Calculated properties

- orthorhombic Nb-Mo-Pt compound NbMoPt₂ in Pmm2: PBEsol+SOC D(E) averaged from about 0.2 eV below to about 0.2 eV above EF 0.542 states/eV per atom, mean magnitude of the group velocity on the Fermi surface 4.726 10⁵ m/s
- orthorhombic CoIrGeSi in Pmm2: MS2 D(E) averaged from about 0.2 eV below to about 0.2 eV above EF 0.408 states/eV per atom, mean magnitude of the group velocity on the Fermi surface 4.172 10⁵ m/s, largest on-site spin moment 0.808 μB
- SnCdS2 in P4/mmm: GGA-PBEsol D(E) averaged from about 0.2 eV below to about 0.2 eV above EF 0.191 states/eV per atom
- rhombohedral Ge₂InSbTe₅ in R3m, constrained to the Ge₂BiSbTe₅ lattice: DFT-LDA (remark: doubtful) D(E) averaged from about 0.2 eV below to about 0.2 eV above EF 0.238 states/eV per atom
- Ge2Si3C3Sn2 in P3m1: PW91 D(E) averaged from about 0.2 eV below to about 0.2 eV above EF 0.151 states/eV per atom
- In2Cu in Fm-3m, +0.8% uniaxial strain along [001]: DFT-LDA D(E) averaged from about 0.2 eV below to about 0.2 eV above EF 0.328 states/eV per atom, mean magnitude of the group velocity on the Fermi surface 12.95 10⁵ m/s, energy difference ΔE with respect to the unstrained lattice 0.509 meV atom⁻¹, σ_uniaxial (tensile > 0) 0.927 GPa
- tetragonal Cu₂MnSnS₄ (copper manganese tin sulfide) in I4̄2m, constrained to the Cu₂MnSnSe₄ lattice: GGA-PBE (remark: doubtful) D(E) averaged from about 0.2 eV below to about 0.2 eV above EF 0.185 states/eV per atom, spin polarisation near the Fermi level 19.70 %
- orthorhombic TiSi (titanium monosilicide) in Cmmm, (010) biaxial strain, ε = -1%: GGA-PBE D(E) averaged from about 0.2 eV below to about 0.2 eV above EF 0.565 states/eV per atom, mean magnitude of the group velocity on the Fermi surface 4.304 10⁵ m/s, energy difference ΔE with respect to the unstrained lattice 2.009 meV atom⁻¹, mean in-plane normal stress in the tension-positive convention -2.260 GPa
- hexagonal Ca₃TiCAs₂ in P6̄m2, at 2 GPa: GGA-PBE (remark: not the ground state) D(E) averaged from about 0.2 eV below to about 0.2 eV above EF 0.556 states/eV per atom, spin polarisation near the Fermi level 7.23 %, largest on-site spin moment 0.543 μB
- hexagonal Nb₃Co₃Ge₂Si in P6̄2m, under biaxial strain of -3% in the (101̄0) plane, other dimensions fixed: GGA-PBE D(E) averaged from about 0.2 eV below to about 0.2 eV above EF 0.697 states/eV per atom, spin polarisation near the Fermi level -0.83 %, largest on-site spin moment 0.432 μB
- C15 NaAu₂, at 10 GPa: GGA-PBEsol (remark: doubtful) D(E) averaged from about 0.2 eV below to about 0.2 eV above EF 0.211 states/eV per atom
- β-lithium aluminide: DFT-LDA D(E) averaged from about 0.2 eV below to about 0.2 eV above EF 0.178 states/eV per atom, mean magnitude of the group velocity on the Fermi surface 5.364 10⁵ m/s
- γ′-Cu₃Al: GGA-PBE D(E) averaged from about 0.2 eV below to about 0.2 eV above EF 0.333 states/eV per atom
- trigonal Ge₂In₂Te₅ in P3̄m1: DFT-LDA (remark: doubtful) D(E) averaged from about 0.2 eV below to about 0.2 eV above EF 0.223 states/eV per atom
- Nb5VN3 in Cm, +1.5% biaxial strain in the (001) plane: r2SCAN+rVV10 D(E) averaged from about 0.2 eV below to about 0.2 eV above EF 0.437 states/eV per atom
- B2 LiHg: DFT-LDA D(E) averaged from about 0.2 eV below to about 0.2 eV above EF 0.279 states/eV per atom, mean magnitude of the group velocity on the Fermi surface 12.25 10⁵ m/s
- hexagonal chromium nickel antimonide (CrNiSb) in P6̄2m: GGA-PBEsol D(E) averaged from about 0.2 eV below to about 0.2 eV above EF 0.454 states/eV per atom, spin polarisation near the Fermi level 11.05 %, largest on-site spin moment 3.077 μB
- tetragonal magnesium mercury zinc oxide (Mg₂HgZnO₄) in P4/mmm, (100) biaxial strain, ε = +0.5%: r²SCAN D(E) averaged from about 0.2 eV below to about 0.2 eV above EF 0.084 states/eV per atom, energy difference ΔE with respect to the unstrained lattice 0.161 meV atom⁻¹, mean in-plane normal stress in the tension-positive convention 0.655 GPa
- tetragonal tantalum vanadium sulfide (TaVS₅) in I4mm, at 1.5 GPa: r²SCAN D(E) averaged from about 0.2 eV below to about 0.2 eV above EF 0.521 states/eV per atom
- orthorhombic Zn₃CTe in Pmmm: PBE+SOC D(E) averaged from about 0.2 eV below to about 0.2 eV above EF 0.194 states/eV per atom
- tetragonal hafnium silver silicide (HfAgSi₂) in P4/nmm: GGA-PBEsol D(E) averaged from about 0.2 eV below to about 0.2 eV above EF 0.373 states/eV per atom
- CuPt-type Ga₂AsSb, constrained to the Al₂AsSb lattice: GGA-PBE (remark: doubtful) D(E) averaged from about 0.2 eV below to about 0.2 eV above EF 0.022 states/eV per atom
- monoclinic PdRu₃GeSi₃ in Pm: GGA-PBE D(E) averaged from about 0.2 eV below to about 0.2 eV above EF 0.487 states/eV per atom
- PbSi in P63mc: GGA-PBEsol (remark: doubtful) D(E) averaged from about 0.2 eV below to about 0.2 eV above EF 0.088 states/eV per atom